| formula | case | theory | remark | result |
|---|---|---|---|---|
| gaseous BiI3 | name: bismuth triiodide | ωB97X-D3(BJ) | - | zero-point vibrational energy (ZPVE) 0.047 eV |
| interstitial O2 in a-InGaZnO with In:Ga:Zn = 1:2:1 | at a site beside a void where it rests at charge 0 as a triplet O2 molecule, with O bonded to no metal, and O bonded to Zn at 2.46 Å | r2SCAN meta-GGA | a learned potential made the glass; not checked against measurements, and a related check on crystals missed; one site in one model | correlation energy U including structural relaxation -0.11 eV |